Computed values

At the MN15-L level, B2NP (space group P3m1) shows a hole mass (harmonic mean over directions) of 0.298 m_e.
According to LDA, MgCd2AsClI2 (space group #6) (remark: doubtful) has a hole mass (harmonic mean over directions) of 0.305 m_e.
At the r2SCAN+D3(BJ) level, Na2CuRhCl6 (space group #146) (remark: doubtful) shows a hole mass (harmonic mean over directions) of 7.340 m_e.
According to LDA, RbKS (space group #216) (remark: doubtful) has a hole mass (harmonic mean over directions) of 3.040 m_e.
According to PBEsol, FrCs3At4 (space group Im-3m) has a hole mass (harmonic mean over directions) of 0.731 m_e, a shear modulus (Hill average) of 7.20 GPa, a Young's modulus (Hill average) of 17.97 GPa, a highest zone-centre vibration of the computed cell of 56.33 cm⁻¹, an energy of mixing from FrAt and CsAt in the Pm-3m structure of 0.707 meV/atom and a Poisson's ratio (Hill average) of 0.247.
At the PBEsol level, CsK2BiF6 (space group R3) (remark: doubtful) shows a hole mass (harmonic mean over directions) of 3.558 m_e.
According to PBEsol, Rb2Li2TeSe (space group #74) (remark: doubtful) has a hole mass (harmonic mean over directions) of 0.814 m_e.
According to LDA+U, VBiO5 (space group #15) (remark: doubtful) has a hole mass (harmonic mean over directions) of 3.516 m_e.
At the r2SCAN level, Cs2NaAlBrF5 (space group #107) shows a hole mass (harmonic mean over directions) of 1.083 m_e and a highest zone-centre vibration of the computed cell of 594.1 cm⁻¹.
According to LAK, Ba2Mg4P2SbAs (space group #107) has a hole mass (harmonic mean over directions) of 0.528 m_e.
At the PBEsol level, Cd2Si2PAs3 (space group C2) shows a hole mass (harmonic mean over directions) of 0.148 m_e, a shear modulus (Hill average) of 34.23 GPa, a Young's modulus (Hill average) of 88.44 GPa, a Poisson's ratio (Hill average) of 0.292, a longitudinal speed of sound in a polycrystal of 4.895 km/s and a transverse speed of sound in a polycrystal of 2.653 km/s.
According to r2SCAN, Cd2Zn4S3Se3 (space group #156) has a hole mass (harmonic mean over directions) of 0.434 m_e.
According to r2SCAN+rVV10, Al4CS4 (space group #36) has a hole mass (harmonic mean over directions) of 0.846 m_e.
According to LDA, Mg2Bi3As (space group #5) (remark: doubtful) has a hole mass (harmonic mean over directions) of 0.108 m_e.
According to r2SCAN, LiNbSO6 (space group R3) has a hole mass (harmonic mean over directions) of 2.723 m_e.
At the PBEsol level, Zn5STe4 (space group #82) shows a hole mass (harmonic mean over directions) of 0.225 m_e, a shear modulus (Hill average) of 25.90 GPa, a Young's modulus (Hill average) of 67.12 GPa, an elastic constant C11 of 83.72 GPa and an elastic constant C12 of 36.99 GPa.